Na4BaSb2 (R-3m) by PET-OMat-S+D3(BJ) (machine-learned potential) → energy of formation -0.62 eV per atom
potassium magnesium zinc selenide K₂MgZn₂Se₄ (C2/m) by AM05 (remark: doubtful: it includes the strain energy of another functional's geometry) → energy of formation -0.98 eV per atom
Nb-Al compound NbAl (P2₁/m) by r2SCAN+rVV10+SOC → energy of formation -0.34 eV per atom
TiTa2SiC4 (P3m1) by HSE06 hybrid DFT → energy of formation -0.12 eV per atom